Relaxed structures from a DFT study of an adlayer of acac on Ir(100)

They can include metastable forms and reference structures, such as a clean host or a free molecule. Learned potentials proposed many of the starting structures, and made any amorphous part.

A slab (C15H21Ir125O6), relaxed in rev-vdW-DF2 with the first 75 atoms held:
167
Lattice="13.643 0 0 0 13.643 0 0 0 27.5" pbc="T T F"
Ir 0 0 6
Ir 2.729 0 6
Ir 5.457 0 6
Ir 8.186 0 6
Ir 10.914 0 6
Ir 0 2.729 6
Ir 2.729 2.729 6
Ir 5.457 2.729 6
Ir 8.186 2.729 6
Ir 10.914 2.729 6
Ir 0 5.457 6
Ir 2.729 5.457 6
Ir 5.457 5.457 6
Ir 8.186 5.457 6
Ir 10.914 5.457 6
Ir 0 8.186 6
Ir 2.729 8.186 6
Ir 5.457 8.186 6
Ir 8.186 8.186 6
Ir 10.914 8.186 6
Ir 0 10.914 6
Ir 2.729 10.914 6
Ir 5.457 10.914 6
Ir 8.186 10.914 6
Ir 10.914 10.914 6
Ir 1.364 1.364 7.929
Ir 4.093 1.364 7.929
Ir 6.822 1.364 7.929
Ir 9.55 1.364 7.929
Ir 12.279 1.364 7.929
Ir 1.364 4.093 7.929
Ir 4.093 4.093 7.929
Ir 6.822 4.093 7.929
Ir 9.55 4.093 7.929
Ir 12.279 4.093 7.929
Ir 1.364 6.822 7.929
Ir 4.093 6.822 7.929
Ir 6.822 6.822 7.929
Ir 9.55 6.822 7.929
Ir 12.279 6.822 7.929
Ir 1.364 9.55 7.929
Ir 4.093 9.55 7.929
Ir 6.822 9.55 7.929
Ir 9.55 9.55 7.929
Ir 12.279 9.55 7.929
Ir 1.364 12.279 7.929
Ir 4.093 12.279 7.929
Ir 6.822 12.279 7.929
Ir 9.55 12.279 7.929
Ir 12.279 12.279 7.929
Ir 0 0 9.859
Ir 2.729 0 9.859
Ir 5.457 0 9.859
Ir 8.186 0 9.859
Ir 10.914 0 9.859
Ir 0 2.729 9.859
Ir 2.729 2.729 9.859
Ir 5.457 2.729 9.859
Ir 8.186 2.729 9.859
Ir 10.914 2.729 9.859
Ir 0 5.457 9.859
Ir 2.729 5.457 9.859
Ir 5.457 5.457 9.859
Ir 8.186 5.457 9.859
Ir 10.914 5.457 9.859
Ir 0 8.186 9.859
Ir 2.729 8.186 9.859
Ir 5.457 8.186 9.859
Ir 8.186 8.186 9.859
Ir 10.914 8.186 9.859
Ir 0 10.914 9.859
Ir 2.729 10.914 9.859
Ir 5.457 10.914 9.859
Ir 8.186 10.914 9.859
Ir 10.914 10.914 9.859
Ir 1.365 1.364 11.801
Ir 4.109 1.371 11.807
Ir 6.82 1.363 11.803
Ir 9.541 1.382 11.82
Ir 12.277 1.361 11.808
Ir 1.329 4.093 11.83
Ir 4.085 4.093 11.788
Ir 6.814 4.093 11.798
Ir 1.365 6.821 11.801
Ir 4.109 6.814 11.807
Ir 6.82 6.823 11.803
Ir 9.54 6.804 11.82
Ir 12.277 6.824 11.808
Ir 1.358 9.544 11.814
Ir 9.567 9.546 11.801
Ir 4.092 9.557 11.798
Ir 6.818 9.559 11.794
Ir 12.28 9.557 11.802
Ir 1.358 12.284 11.814
Ir 4.092 12.272 11.798
Ir 6.819 12.27 11.794
Ir 9.567 12.282 11.801
Ir 12.28 12.272 11.802
Ir 9.553 4.093 11.87
Ir 12.275 4.093 11.885
Ir 2.751 0.001 13.615
Ir 2.743 2.731 13.605
Ir 2.743 5.455 13.605
Ir 2.751 8.184 13.615
Ir 5.458 8.21 13.617
Ir 8.173 8.222 13.605
Ir 0.005 10.914 13.616
Ir 2.729 10.914 13.627
Ir 5.456 10.914 13.627
Ir 8.193 10.914 13.619
Ir 10.912 10.914 13.616
Ir 5.458 13.619 13.617
Ir 8.173 13.607 13.605
Ir 0.039 2.724 13.7
Ir 5.438 2.679 13.71
Ir 8.169 2.697 13.682
Ir 10.902 2.719 13.703
Ir 0.039 5.462 13.7
Ir 5.437 5.506 13.71
Ir 8.169 5.488 13.682
Ir 10.902 5.466 13.703
Ir 0.054 8.209 13.713
Ir 10.868 8.204 13.714
Ir 0.054 13.62 13.713
Ir 10.868 13.625 13.714
C 12.288 0.134 15.61
O 0.022 2.158 15.624
O 10.95 2.178 15.621
O 7.63 2.725 15.613
C 5.599 4.092 15.612
O 7.63 5.46 15.613
O 0.022 6.028 15.624
O 10.949 6.008 15.621
C 12.288 8.052 15.61
C 10.981 0.828 15.704
C 13.606 0.809 15.703
C 6.279 2.778 15.698
C 6.278 5.407 15.698
C 10.981 7.358 15.704
C 13.606 7.377 15.703
H 4.598 4.092 16.049
H 12.282 9.052 16.048
H 12.281 12.777 16.048
H 1.975 0.539 16.403
H 8.971 0.636 16.433
H 6.011 0.761 16.394
H 6.011 7.423 16.396
H 1.975 7.646 16.403
H 8.971 7.55 16.433
C 0.957 0.23 16.688
C 9.977 0.274 16.693
H 4.613 1.829 16.719
C 5.709 1.78 16.684
H 4.612 6.356 16.719
C 5.709 6.404 16.685
C 9.977 7.912 16.693
C 0.957 7.956 16.688
H 9.982 9.01 16.699
H 0.914 9.053 16.709
H 0.914 12.776 16.709
H 9.981 12.819 16.7
H 0.739 0.63 17.694
H 10.225 0.653 17.701
H 6.12 1.995 17.687
H 6.118 6.187 17.688
H 10.226 7.534 17.701
H 0.738 7.556 17.694

A slab (C15H21Ir125O6), relaxed in rev-vdW-DF2 with the first 75 atoms held:
167
Lattice="13.643 0 0 0 13.643 0 0 0 27.5" pbc="T T F"
Ir 0 0 6
Ir 2.729 0 6
Ir 5.457 0 6
Ir 8.186 0 6
Ir 10.914 0 6
Ir 0 2.729 6
Ir 2.729 2.729 6
Ir 5.457 2.729 6
Ir 8.186 2.729 6
Ir 10.914 2.729 6
Ir 0 5.457 6
Ir 2.729 5.457 6
Ir 5.457 5.457 6
Ir 8.186 5.457 6
Ir 10.914 5.457 6
Ir 0 8.186 6
Ir 2.729 8.186 6
Ir 5.457 8.186 6
Ir 8.186 8.186 6
Ir 10.914 8.186 6
Ir 0 10.914 6
Ir 2.729 10.914 6
Ir 5.457 10.914 6
Ir 8.186 10.914 6
Ir 10.914 10.914 6
Ir 1.364 1.364 7.929
Ir 4.093 1.364 7.929
Ir 6.822 1.364 7.929
Ir 9.55 1.364 7.929
Ir 12.279 1.364 7.929
Ir 1.364 4.093 7.929
Ir 4.093 4.093 7.929
Ir 6.822 4.093 7.929
Ir 9.55 4.093 7.929
Ir 12.279 4.093 7.929
Ir 1.364 6.822 7.929
Ir 4.093 6.822 7.929
Ir 6.822 6.822 7.929
Ir 9.55 6.822 7.929
Ir 12.279 6.822 7.929
Ir 1.364 9.55 7.929
Ir 4.093 9.55 7.929
Ir 6.822 9.55 7.929
Ir 9.55 9.55 7.929
Ir 12.279 9.55 7.929
Ir 1.364 12.279 7.929
Ir 4.093 12.279 7.929
Ir 6.822 12.279 7.929
Ir 9.55 12.279 7.929
Ir 12.279 12.279 7.929
Ir 0 0 9.859
Ir 2.729 0 9.859
Ir 5.457 0 9.859
Ir 8.186 0 9.859
Ir 10.914 0 9.859
Ir 0 2.729 9.859
Ir 2.729 2.729 9.859
Ir 5.457 2.729 9.859
Ir 8.186 2.729 9.859
Ir 10.914 2.729 9.859
Ir 0 5.457 9.859
Ir 2.729 5.457 9.859
Ir 5.457 5.457 9.859
Ir 8.186 5.457 9.859
Ir 10.914 5.457 9.859
Ir 0 8.186 9.859
Ir 2.729 8.186 9.859
Ir 5.457 8.186 9.859
Ir 8.186 8.186 9.859
Ir 10.914 8.186 9.859
Ir 0 10.914 9.859
Ir 2.729 10.914 9.859
Ir 5.457 10.914 9.859
Ir 8.186 10.914 9.859
Ir 10.914 10.914 9.859
Ir 1.365 1.364 11.798
Ir 4.107 1.378 11.807
Ir 6.824 1.369 11.805
Ir 9.539 1.382 11.838
Ir 12.261 1.353 11.798
Ir 1.364 4.102 11.794
Ir 4.088 4.098 11.801
Ir 6.818 4.093 11.814
Ir 12.272 4.101 11.793
Ir 4.086 6.821 11.836
Ir 6.827 6.811 11.8
Ir 9.535 6.795 11.812
Ir 12.294 6.837 11.814
Ir 1.369 6.856 11.844
Ir 4.087 9.547 11.806
Ir 1.368 9.559 11.814
Ir 6.823 9.553 11.785
Ir 9.55 9.551 11.78
Ir 12.286 9.551 11.803
Ir 1.35 12.305 11.831
Ir 4.075 12.263 11.807
Ir 6.82 12.269 11.784
Ir 9.568 12.289 11.797
Ir 12.3 12.289 11.848
Ir 9.527 4.083 11.864
Ir 2.76 0.025 13.616
Ir 0.003 2.73 13.648
Ir 2.721 2.729 13.615
Ir 0 5.443 13.625
Ir 2.709 5.431 13.625
Ir 10.944 5.468 13.626
Ir 5.495 8.201 13.606
Ir 8.193 8.218 13.607
Ir 10.883 8.179 13.608
Ir 5.478 10.913 13.613
Ir 8.188 10.913 13.615
Ir 10.89 10.886 13.612
Ir 5.455 13.62 13.61
Ir 8.157 13.601 13.599
Ir 0.012 0.019 13.699
Ir 5.444 2.681 13.713
Ir 8.194 2.689 13.706
Ir 10.963 2.736 13.685
Ir 5.443 5.506 13.714
Ir 8.213 5.488 13.708
Ir 2.769 8.157 13.709
Ir 13.608 8.16 13.706
Ir 2.78 10.931 13.715
Ir 13.595 10.903 13.711
Ir 10.886 13.599 13.695
O 13.448 0.645 15.601
C 13.203 2.001 15.616
O 7.622 2.726 15.636
C 5.596 4.103 15.615
O 7.637 5.454 15.627
O 0.005 8.727 15.631
O 2.735 8.742 15.627
C 1.359 10.771 15.602
C 11.695 2.387 15.678
C 6.267 2.783 15.704
C 6.284 5.414 15.698
C 0.048 10.079 15.7
C 2.678 10.094 15.699
O 10.658 0.222 15.763
H 4.594 4.11 16.05
H 1.349 11.773 16.04
H 11.607 3.345 16.209
C 10.824 1.369 16.273
H 6.021 0.774 16.421
H 6.062 7.435 16.387
H 11.676 10.322 16.402
H 4.685 10.355 16.42
H 1.463 2.47 16.515
H 4.59 1.815 16.691
C 5.688 1.789 16.689
C 0.399 2.688 16.685
H 0.252 3.777 16.67
H 4.614 6.422 16.666
C 5.713 6.428 16.667
C 3.665 10.671 16.691
C 12.687 10.664 16.671
H 3.626 11.768 16.708
H 12.71 11.762 16.663
H 9.295 2.384 17.299
C 10.099 1.666 17.544
H 6.062 2.025 17.702
H 0.113 2.295 17.679
H 6.084 6.204 17.683
H 3.433 10.279 17.697
H 12.917 10.297 17.687
H 9.645 0.755 17.952
H 10.763 2.143 18.279

A slab (C20H28Ir125O8), relaxed in rev-vdW-DF2 with the first 75 atoms held:
181
Lattice="13.643 0 0 0 13.643 0 0 0 27.5" pbc="T T F"
Ir 0 0 6
Ir 2.729 0 6
Ir 5.457 0 6
Ir 8.186 0 6
Ir 10.914 0 6
Ir 0 2.729 6
Ir 2.729 2.729 6
Ir 5.457 2.729 6
Ir 8.186 2.729 6
Ir 10.914 2.729 6
Ir 0 5.457 6
Ir 2.729 5.457 6
Ir 5.457 5.457 6
Ir 8.186 5.457 6
Ir 10.914 5.457 6
Ir 0 8.186 6
Ir 2.729 8.186 6
Ir 5.457 8.186 6
Ir 8.186 8.186 6
Ir 10.914 8.186 6
Ir 0 10.914 6
Ir 2.729 10.914 6
Ir 5.457 10.914 6
Ir 8.186 10.914 6
Ir 10.914 10.914 6
Ir 1.364 1.364 7.929
Ir 4.093 1.364 7.929
Ir 6.822 1.364 7.929
Ir 9.55 1.364 7.929
Ir 12.279 1.364 7.929
Ir 1.364 4.093 7.929
Ir 4.093 4.093 7.929
Ir 6.822 4.093 7.929
Ir 9.55 4.093 7.929
Ir 12.279 4.093 7.929
Ir 1.364 6.822 7.929
Ir 4.093 6.822 7.929
Ir 6.822 6.822 7.929
Ir 9.55 6.822 7.929
Ir 12.279 6.822 7.929
Ir 1.364 9.55 7.929
Ir 4.093 9.55 7.929
Ir 6.822 9.55 7.929
Ir 9.55 9.55 7.929
Ir 12.279 9.55 7.929
Ir 1.364 12.279 7.929
Ir 4.093 12.279 7.929
Ir 6.822 12.279 7.929
Ir 9.55 12.279 7.929
Ir 12.279 12.279 7.929
Ir 0 0 9.859
Ir 2.729 0 9.859
Ir 5.457 0 9.859
Ir 8.186 0 9.859
Ir 10.914 0 9.859
Ir 0 2.729 9.859
Ir 2.729 2.729 9.859
Ir 5.457 2.729 9.859
Ir 8.186 2.729 9.859
Ir 10.914 2.729 9.859
Ir 0 5.457 9.859
Ir 2.729 5.457 9.859
Ir 5.457 5.457 9.859
Ir 8.186 5.457 9.859
Ir 10.914 5.457 9.859
Ir 0 8.186 9.859
Ir 2.729 8.186 9.859
Ir 5.457 8.186 9.859
Ir 8.186 8.186 9.859
Ir 10.914 8.186 9.859
Ir 0 10.914 9.859
Ir 2.729 10.914 9.859
Ir 5.457 10.914 9.859
Ir 8.186 10.914 9.859
Ir 10.914 10.914 9.859
Ir 1.343 1.354 11.824
Ir 4.078 1.382 11.798
Ir 6.837 1.351 11.793
Ir 9.54 1.358 11.842
Ir 12.287 1.366 11.818
Ir 1.374 4.084 11.793
Ir 4.068 4.104 11.831
Ir 6.832 4.095 11.794
Ir 9.537 4.076 11.818
Ir 12.271 4.105 11.794
Ir 1.382 6.825 11.807
Ir 4.074 6.81 11.84
Ir 6.809 6.839 11.802
Ir 9.552 6.817 11.786
Ir 12.275 6.817 11.796
Ir 4.1 9.534 11.793
Ir 1.343 9.571 11.81
Ir 6.799 9.552 11.83
Ir 9.563 9.562 11.8
Ir 12.277 9.555 11.802
Ir 1.325 12.28 11.84
Ir 4.108 12.285 11.804
Ir 6.798 12.262 11.837
Ir 9.528 12.293 11.81
Ir 12.268 12.277 11.807
Ir 5.488 2.739 13.649
Ir 10.932 2.752 13.619
Ir 5.488 5.441 13.61
Ir 8.191 5.488 13.616
Ir 10.904 5.458 13.623
Ir 8.214 8.183 13.615
Ir 10.918 8.161 13.61
Ir 13.641 8.165 13.6
Ir 2.753 10.915 13.638
Ir 8.194 10.88 13.612
Ir 2.746 13.628 13.602
Ir 0.033 0.024 13.715
Ir 10.927 0.047 13.706
Ir 5.449 0.055 13.685
Ir 2.756 2.699 13.684
Ir 8.205 2.737 13.701
Ir 13.641 2.784 13.671
Ir 0.003 5.461 13.651
Ir 2.742 5.456 13.714
Ir 2.719 8.236 13.679
Ir 5.502 8.151 13.699
Ir 0.011 10.879 13.696
Ir 5.466 10.911 13.716
Ir 10.898 10.858 13.716
Ir 8.201 13.604 13.686
C 6.228 2.316 15.611
O 7.591 2.51 15.59
C 0.713 5.001 15.608
O 2.072 5.242 15.609
C 3.439 10.474 15.609
O 4.798 10.707 15.611
O 13.091 10.886 15.633
C 11.048 12.24 15.604
O 13.077 13.616 15.646
C 5.79 0.824 15.682
C 0.337 3.486 15.673
C 3.048 8.971 15.678
C 11.737 10.934 15.705
C 11.718 13.563 15.691
O 2.502 2.458 15.761
O 5.22 7.945 15.768
O 7.941 13.402 15.768
H 10.041 12.241 16.029
H 4.827 0.768 16.207
H 13.027 3.401 16.212
H 2.087 8.885 16.204
C 1.368 2.647 16.29
C 4.064 8.092 16.264
C 6.777 13.556 16.259
H 11.412 1.927 16.411
H 11.486 8.916 16.397
H 5.876 4.242 16.508
H 0.222 6.899 16.521
H 2.965 12.389 16.489
H 1.646 11.192 16.628
H 10.013 0.854 16.665
C 11.11 0.901 16.674
H 4.503 3.104 16.688
C 5.596 3.192 16.685
H 12.574 5.675 16.663
C 0.019 5.83 16.683
C 11.164 9.93 16.683
H 10.066 9.96 16.697
C 2.737 11.326 16.66
H 5.8 11.925 17.143
H 3.093 6.485 17.194
H 0.486 1.091 17.377
C 3.756 7.317 17.502
C 6.446 12.761 17.477
C 1.114 1.975 17.598
H 11.475 0.672 17.692
H 5.993 2.888 17.672
H 0.408 5.542 17.679
H 11.553 10.15 17.693
H 3.108 11.042 17.664
H 4.673 6.899 17.934
H 7.356 12.342 17.926
H 2.055 1.638 18.051
H 3.211 7.926 18.238
H 5.881 13.355 18.209
H 0.554 2.624 18.287

A slab (C20H28Ir125O8), relaxed in rev-vdW-DF2 with the first 75 atoms held:
181
Lattice="13.643 0 0 0 13.643 0 0 0 27.5" pbc="T T F"
Ir 0 0 6
Ir 2.729 0 6
Ir 5.457 0 6
Ir 8.186 0 6
Ir 10.914 0 6
Ir 0 2.729 6
Ir 2.729 2.729 6
Ir 5.457 2.729 6
Ir 8.186 2.729 6
Ir 10.914 2.729 6
Ir 0 5.457 6
Ir 2.729 5.457 6
Ir 5.457 5.457 6
Ir 8.186 5.457 6
Ir 10.914 5.457 6
Ir 0 8.186 6
Ir 2.729 8.186 6
Ir 5.457 8.186 6
Ir 8.186 8.186 6
Ir 10.914 8.186 6
Ir 0 10.914 6
Ir 2.729 10.914 6
Ir 5.457 10.914 6
Ir 8.186 10.914 6
Ir 10.914 10.914 6
Ir 1.364 1.364 7.929
Ir 4.093 1.364 7.929
Ir 6.822 1.364 7.929
Ir 9.55 1.364 7.929
Ir 12.279 1.364 7.929
Ir 1.364 4.093 7.929
Ir 4.093 4.093 7.929
Ir 6.822 4.093 7.929
Ir 9.55 4.093 7.929
Ir 12.279 4.093 7.929
Ir 1.364 6.822 7.929
Ir 4.093 6.822 7.929
Ir 6.822 6.822 7.929
Ir 9.55 6.822 7.929
Ir 12.279 6.822 7.929
Ir 1.364 9.55 7.929
Ir 4.093 9.55 7.929
Ir 6.822 9.55 7.929
Ir 9.55 9.55 7.929
Ir 12.279 9.55 7.929
Ir 1.364 12.279 7.929
Ir 4.093 12.279 7.929
Ir 6.822 12.279 7.929
Ir 9.55 12.279 7.929
Ir 12.279 12.279 7.929
Ir 0 0 9.859
Ir 2.729 0 9.859
Ir 5.457 0 9.859
Ir 8.186 0 9.859
Ir 10.914 0 9.859
Ir 0 2.729 9.859
Ir 2.729 2.729 9.859
Ir 5.457 2.729 9.859
Ir 8.186 2.729 9.859
Ir 10.914 2.729 9.859
Ir 0 5.457 9.859
Ir 2.729 5.457 9.859
Ir 5.457 5.457 9.859
Ir 8.186 5.457 9.859
Ir 10.914 5.457 9.859
Ir 0 8.186 9.859
Ir 2.729 8.186 9.859
Ir 5.457 8.186 9.859
Ir 8.186 8.186 9.859
Ir 10.914 8.186 9.859
Ir 0 10.914 9.859
Ir 2.729 10.914 9.859
Ir 5.457 10.914 9.859
Ir 8.186 10.914 9.859
Ir 10.914 10.914 9.859
Ir 1.361 1.364 11.798
Ir 4.112 1.369 11.792
Ir 6.822 1.362 11.792
Ir 9.546 1.383 11.819
Ir 12.281 1.362 11.799
Ir 1.333 4.09 11.811
Ir 4.075 4.114 11.799
Ir 6.814 4.087 11.793
Ir 1.38 6.828 11.787
Ir 4.112 6.824 11.835
Ir 6.813 6.809 11.795
Ir 9.552 6.786 11.806
Ir 12.257 6.811 11.803
Ir 4.059 9.532 11.815
Ir 12.267 9.544 11.786
Ir 1.368 9.554 11.794
Ir 6.81 9.559 11.781
Ir 9.544 9.569 11.778
Ir 4.09 12.247 11.817
Ir 1.353 12.305 11.808
Ir 6.831 12.255 11.804
Ir 9.576 12.291 11.807
Ir 12.286 12.256 11.823
Ir 9.547 4.084 11.861
Ir 12.283 4.079 11.857
Ir 2.754 0.022 13.608
Ir 2.744 2.719 13.593
Ir 8.169 8.159 13.553
Ir 13.573 8.197 13.592
Ir 5.461 13.633 13.609
Ir 8.177 13.618 13.603
Ir 0.052 0.008 13.708
Ir 10.873 0.01 13.707
Ir 5.447 2.666 13.702
Ir 8.176 2.696 13.674
Ir 0.034 2.753 13.7
Ir 10.911 2.761 13.708
Ir 2.715 5.331 13.663
Ir 5.453 5.493 13.707
Ir 8.209 5.464 13.704
Ir 10.932 5.492 13.652
Ir 0.041 5.551 13.715
Ir 5.466 8.157 13.664
Ir 10.817 8.241 13.725
Ir 11.033 10.91 13.671
Ir 13.602 10.893 13.674
Ir 2.767 10.957 13.668
Ir 5.431 10.974 13.668
Ir 2.736 8.289 13.796
Ir 8.075 10.937 13.795
O 2.387 6.658 15.198
O 5.902 9.57 15.235
O 1.378 10.476 15.232
O 9.705 10.588 15.19
C 0.997 6.702 15.515
C 8.23 8.776 15.532
C 1.764 9.128 15.521
C 9.676 9.189 15.501
C 7.249 9.943 15.521
C 12.296 0.154 15.603
O 0.029 2.18 15.632
O 10.954 2.198 15.625
O 7.639 2.696 15.612
C 5.593 4.041 15.58
O 7.608 5.448 15.634
C 0.597 8.151 15.561
C 10.986 0.845 15.694
C 13.613 0.828 15.701
C 6.29 2.739 15.692
C 6.257 5.369 15.697
H 4.591 4.03 16.014
H 12.289 12.795 16.038
H 8.001 7.935 16.206
H 13.436 8.391 16.274
H 1.982 0.569 16.402
H 8.98 0.645 16.432
H 6.039 0.725 16.393
H 0.973 4.787 16.537
H 5.898 7.336 16.529
H 11.523 9.299 16.616
H 3.53 9.83 16.566
H 6.515 11.662 16.611
C 0.967 0.235 16.675
C 9.987 0.278 16.681
C 5.724 1.741 16.68
H 4.627 1.777 16.707
C 0.648 5.824 16.698
H 4.546 6.198 16.736
C 5.64 6.289 16.735
C 10.512 8.884 16.727
C 2.671 9.167 16.741
H 0.942 12.78 16.663
H 9.997 12.823 16.668
C 7.221 10.831 16.755
H 13.204 5.821 16.861
H 10.582 7.798 16.88
H 3.046 8.164 16.979
H 8.215 11.245 16.968
H 1.139 6.222 17.606
H 10.039 9.335 17.619
H 2.094 9.547 17.603
H 6.891 10.229 17.621
H 0.739 0.6 17.692
H 10.243 0.638 17.694
H 6.126 1.963 17.685
H 6.031 6.014 17.731

A slab (C20H28Ir125O8), relaxed in rev-vdW-DF2 with the first 75 atoms held:
181
Lattice="13.643 0 0 0 13.643 0 0 0 27.5" pbc="T T F"
Ir 0 0 6
Ir 2.729 0 6
Ir 5.457 0 6
Ir 8.186 0 6
Ir 10.914 0 6
Ir 0 2.729 6
Ir 2.729 2.729 6
Ir 5.457 2.729 6
Ir 8.186 2.729 6
Ir 10.914 2.729 6
Ir 0 5.457 6
Ir 2.729 5.457 6
Ir 5.457 5.457 6
Ir 8.186 5.457 6
Ir 10.914 5.457 6
Ir 0 8.186 6
Ir 2.729 8.186 6
Ir 5.457 8.186 6
Ir 8.186 8.186 6
Ir 10.914 8.186 6
Ir 0 10.914 6
Ir 2.729 10.914 6
Ir 5.457 10.914 6
Ir 8.186 10.914 6
Ir 10.914 10.914 6
Ir 1.364 1.364 7.929
Ir 4.093 1.364 7.929
Ir 6.822 1.364 7.929
Ir 9.55 1.364 7.929
Ir 12.279 1.364 7.929
Ir 1.364 4.093 7.929
Ir 4.093 4.093 7.929
Ir 6.822 4.093 7.929
Ir 9.55 4.093 7.929
Ir 12.279 4.093 7.929
Ir 1.364 6.822 7.929
Ir 4.093 6.822 7.929
Ir 6.822 6.822 7.929
Ir 9.55 6.822 7.929
Ir 12.279 6.822 7.929
Ir 1.364 9.55 7.929
Ir 4.093 9.55 7.929
Ir 6.822 9.55 7.929
Ir 9.55 9.55 7.929
Ir 12.279 9.55 7.929
Ir 1.364 12.279 7.929
Ir 4.093 12.279 7.929
Ir 6.822 12.279 7.929
Ir 9.55 12.279 7.929
Ir 12.279 12.279 7.929
Ir 0 0 9.859
Ir 2.729 0 9.859
Ir 5.457 0 9.859
Ir 8.186 0 9.859
Ir 10.914 0 9.859
Ir 0 2.729 9.859
Ir 2.729 2.729 9.859
Ir 5.457 2.729 9.859
Ir 8.186 2.729 9.859
Ir 10.914 2.729 9.859
Ir 0 5.457 9.859
Ir 2.729 5.457 9.859
Ir 5.457 5.457 9.859
Ir 8.186 5.457 9.859
Ir 10.914 5.457 9.859
Ir 0 8.186 9.859
Ir 2.729 8.186 9.859
Ir 5.457 8.186 9.859
Ir 8.186 8.186 9.859
Ir 10.914 8.186 9.859
Ir 0 10.914 9.859
Ir 2.729 10.914 9.859
Ir 5.457 10.914 9.859
Ir 8.186 10.914 9.859
Ir 10.914 10.914 9.859
Ir 1.365 1.362 11.797
Ir 4.106 1.378 11.806
Ir 6.82 1.367 11.797
Ir 9.539 1.389 11.835
Ir 12.266 1.354 11.795
Ir 1.362 4.1 11.788
Ir 4.088 4.095 11.798
Ir 6.818 4.09 11.806
Ir 12.255 4.119 11.813
Ir 4.085 6.825 11.83
Ir 6.823 6.814 11.793
Ir 9.527 6.787 11.814
Ir 12.308 6.822 11.81
Ir 1.374 6.86 11.842
Ir 4.086 9.545 11.801
Ir 1.375 9.561 11.811
Ir 6.829 9.551 11.784
Ir 9.55 9.557 11.776
Ir 12.292 9.553 11.803
Ir 1.345 12.306 11.832
Ir 4.075 12.266 11.8
Ir 6.834 12.259 11.793
Ir 9.565 12.295 11.798
Ir 9.531 4.092 11.873
Ir 12.28 12.275 11.867
Ir 2.761 0.022 13.614
Ir 0.004 2.731 13.649
Ir 2.72 2.73 13.611
Ir 0.026 5.443 13.626
Ir 2.712 5.43 13.619
Ir 5.497 8.198 13.605
Ir 10.921 8.161 13.582
Ir 5.469 10.911 13.605
Ir 5.455 13.619 13.607
Ir 8.155 13.622 13.593
Ir 0.01 0.021 13.703
Ir 5.445 2.675 13.716
Ir 8.196 2.696 13.707
Ir 10.963 2.718 13.681
Ir 5.438 5.501 13.695
Ir 8.159 5.492 13.699
Ir 10.951 5.455 13.698
Ir 2.772 8.15 13.709
Ir 8.228 8.241 13.681
Ir 13.627 8.168 13.719
Ir 2.796 10.929 13.715
Ir 8.115 10.942 13.671
Ir 10.928 10.874 13.668
Ir 13.609 10.912 13.71
Ir 10.883 13.606 13.694
O 9.456 10.406 15.215
C 9.126 9.025 15.49
O 13.449 0.651 15.605
C 13.202 2.008 15.615
O 7.637 2.731 15.641
C 5.58 4.056 15.614
O 7.574 5.49 15.638
C 10.426 8.225 15.6
O 2.76 8.727 15.634
C 1.438 10.793 15.583
C 11.691 2.39 15.674
C 6.281 2.76 15.707
C 6.215 5.397 15.687
O 13.634 8.803 15.656
C 2.731 10.079 15.699
C 0.097 10.155 15.706
O 10.665 0.218 15.768
O 10.671 5.818 15.764
H 4.572 4.037 16.035
H 1.461 11.799 16.011
H 11.197 8.829 16.12
H 11.594 3.351 16.198
C 10.823 1.37 16.271
C 10.441 6.918 16.318
H 5.785 7.407 16.336
H 6.07 0.736 16.396
H 7.274 9.603 16.429
H 4.746 10.31 16.402
H 1.456 2.479 16.527
H 11.78 10.637 16.521
C 5.567 6.374 16.648
H 4.623 1.749 16.684
C 5.721 1.742 16.679
C 0.39 2.697 16.689
H 0.245 3.786 16.668
H 4.476 6.252 16.669
C 8.167 9.007 16.665
C 3.733 10.641 16.685
C 12.842 10.821 16.736
H 3.713 11.739 16.702
H 12.993 11.91 16.741
H 7.856 7.979 16.89
H 9.274 2.378 17.27
C 10.084 1.672 17.533
H 8.655 9.445 17.555
H 6.094 1.971 17.695
H 0.097 2.307 17.683
H 5.974 6.214 17.665
H 3.505 10.25 17.692
H 13.081 10.414 17.735
C 10.291 6.872 17.812
H 9.635 0.761 17.946
H 9.333 6.383 18.05
H 11.095 6.253 18.237
H 10.737 2.163 18.27
H 10.31 7.87 18.263
